DFT results

When adsorbed SiCl4 on a bare monoclinic ZrO2 (001) surface (coverage 0.93 per nm², reacted: split into SiCl3 (on O and Zr) and Cl (on Zr), 1 Si-Cl bond opened) is calculated with HSE06-D3//r2SCAN+rVV10 (remark: not checked against measurements; the surface is metastable, as it has a lower form; other products may be lower), the reactive chemisorption energy, gas-phase reference (negative = exothermic) is -3.85 eV.
We ran r2SCAN+rVV10 on H2O2 on TiN(111) with the next N layer replaced by a full layer of O (coverage 1.08 per nm², reacted: split into 2 × OH (on Ti), 1 O-O bond opened) (remark: not checked against measurements; an idealized termination; other products may be lower) and found that its reactive chemisorption energy, gas-phase reference (negative = exothermic) is -4.81 eV.
We ran vdW-DF2 on CO2 adsorbed on a bare NiAl(110) slab (coverage 1.08 per nm², reacted: split into O (on Al and Ni) and CO (on Ni), 1 C-O bond opened) (remark: the same calculation in r2SCAN+rVV10 missed its lab check; other products may be lower) and found that its reactive chemisorption energy, gas-phase reference (negative = exothermic) is -1.35 eV.
We ran HSE06-D3//r2SCAN+rVV10 on hexafluoroacetylacetone (enol) adsorbed on bare bixbyite Y2O3(111) (coverage 0.52 per nm², reacted: split into C5HO2F6 (on Y) and H (on O), 1 O-H bond opened) (remark: not checked against measurements; other products may be lower) and found that its reactive chemisorption energy, gas-phase reference (negative = exothermic) is -3.88 eV.
When HBr adsorbed on bare Si(100), with buckled dimers (p(2×2)) (coverage 0.85 per nm², reacted: split into Br (on Si) and H (on Si), 1 Br-H bond opened) is calculated with HSE06-D3//r2SCAN+rVV10 (remark: the same calculation in r2SCAN+rVV10 missed its lab check), the reactive chemisorption energy, gas-phase reference (negative = exothermic) is -2.98 eV.
We ran RPBE-D3//r2SCAN+rVV10 on F2 adsorbed on H-terminated 4H-SiC(0001), with one H on each top Si atom (coverage 1.02 per nm², reacted: split into F (on Si) and HF (with H from the surface, unbound), 1 F-F bond opened) (remark: not checked against measurements; other products may be lower) and found that its reactive chemisorption energy, gas-phase reference (negative = exothermic) is -6.77 eV.
When the N2O/cubic TaN(100) adsorption system (bare surface, distorted) (coverage 0.65 per nm², reacted: split into N2 (on Ta) and O (on Ta), 1 N-O bond opened) is calculated with r2SCAN+rVV10 (remark: this method missed its lab check; the thin slab distorts; the surface is metastable, as it has a lower form; other products may be lower), the reactive chemisorption energy, gas-phase reference (negative = exothermic) is -5.54 eV.
When adsorbed HCl on a hydroxylated rutile SnO2(110) slab with 4.7 terminal OH and 4.7 bridging OH per square nanometre (coverage 0.78 per nm², reacted: split into Cl (unbound) and H (on O), 1 Cl-H bond opened) is calculated with RPBE-D3//r2SCAN+rVV10 (remark: not checked against measurements; depends on the slab's thickness; other products may be lower), the reactive chemisorption energy, gas-phase reference (negative = exothermic) is -0.58 eV.
When TiBr4 on clean W(110) (coverage 0.88 per nm², reacted: split into TiBr2 (on W) and 2 × Br (on W), 2 Br-Ti bonds opened) is calculated with r2SCAN+rVV10 (remark: this method missed its lab check; other products may be lower), the reactive chemisorption energy, gas-phase reference (negative = exothermic) is -4.73 eV.
When OH adsorbed on GaN(0001), with OH on three in four of the top Ga atoms and H2O on the rest (coverage 0.95 per nm², reacted: OH2 (with H from the surface, unbound)) is calculated with RPBE-D3//r2SCAN+rVV10 (remark: not checked against measurements; the slab has an unscreened polarization field; the surface is metastable, as it has a lower form; other products may be lower), the reactive chemisorption energy, gas-phase reference (negative = exothermic) is -0.82 eV.
When acetic acid adsorbed on dried amorphous SiO2, with strained, exposed Si and 1.4 free OH per nm² (coverage 0.69 per nm², reacted: split into C2H3O2 (on Si) and H (on O), 1 O-H bond opened) is calculated with r2SCAN+rVV10 (remark: this method missed its lab check; one small patch, and a learned potential made the glass; the surface is metastable, as it has a lower form; other products may be lower), the reactive chemisorption energy, gas-phase reference (negative = exothermic) is -2.37 eV.
We ran r2SCAN+rVV10 on ZnMe2 adsorbed on bare Cu(111) (coverage 1.14 per nm², reacted: split into ZnCH3 (on Cu) and CH3 (on Cu), 1 Zn-C bond opened) (remark: this method missed its lab check) and found that its reactive chemisorption energy, gas-phase reference (negative = exothermic) is -1.37 eV.
We ran HSE06-D3//r2SCAN+rVV10 on CF3COOH adsorbate on a bare α-Al2O3(0001) slab (coverage 0.73 per nm², reacted: split into C2O2F3 (on Al) and H (on O), 1 O-H bond opened) (remark: not checked against measurements; other products may be lower) and found that its reactive chemisorption energy, gas-phase reference (negative = exothermic) is -2.49 eV.
When CF3COOH adsorbed on the clean NiSi(010) surface, indexed in the Pnma setting with b shortest (coverage 0.89 per nm², reacted: split into OH (on Si) and C2OF3 (on Ni and Si), 1 C-O bond opened) is calculated with r2SCAN+rVV10 (remark: not checked against measurements; the thin slab distorts; the surface is metastable, as it has a lower form; other products may be lower), the reactive chemisorption energy, gas-phase reference (negative = exothermic) is -3.32 eV.
We ran ωB97M-V//r2SCAN+rVV10 on butanal adsorbed on amorphous Si3N4 with 4.3 NH2 and 4.3 NH per nm² (coverage 0.86 per nm², reacted: its O on 1 Si, 1 of its C on 1 N, inserted into a surface bond, and in the surface 1 Si-N bond opened) (remark: not checked against measurements; one small patch, and a learned potential made the glass; the surface is metastable, as it has a lower form; other products may be lower) and found that its reactive chemisorption energy, gas-phase reference (negative = exothermic) is -1.65 eV.
When CH3COOH* on bare RuO2(110) (coverage 0.85 per nm², reacted: split into C2H3O2 (on Ru) and H (on O), 1 O-H bond opened) is calculated with vdW-DF2 (remark: the same calculation in r2SCAN+rVV10 missed its lab check; other products may be lower), the reactive chemisorption energy, gas-phase reference (negative = exothermic) is -2.32 eV.